{"compound": "trigonal CHfN2Ti2", "space_group": "P3m1", "method": "PET-OMAD-S (machine-learned potential)", "volume per atom [Å3/atom]": 10.3}